Calculated properties

Compound & Symmetry & System & Functional & Remark & Result \\
\hline
TiNiGeSi & Pm & +1% uniaxial strain along [100] & DFT (PBEsol) & - & electronic DOS in a window of about ±0.2 eV centered on the Fermi energy 0.589 states/eV per atom; E$_{strain}$ 0.635 meV atom⁻¹; longitudinal stress in uniaxial tension (+) or compression (−) 1.666 GPa \\
Pd$_3$PtGe$_2$Si$_2$ & Pm & +1% uniaxial strain along [100] & DFT-LDA & - & electronic DOS in a window of about ±0.2 eV centered on the Fermi energy 0.262 states/eV per atom \\
platinum silicide & P6$_3$/mmc & - & DFT (PBEsol) & - & electronic DOS in a window of about ±0.2 eV centered on the Fermi energy 0.353 states/eV per atom; Fermi velocity averaged over the Fermi surface 9.082 10⁵ m/s; energy relative to the Pnma phase 105.3 meV atom⁻¹ \\
Ag & Fm-3m & - & DFT-LDA & doubtful & electronic DOS in a window of about ±0.2 eV centered on the Fermi energy 0.277 states/eV per atom \\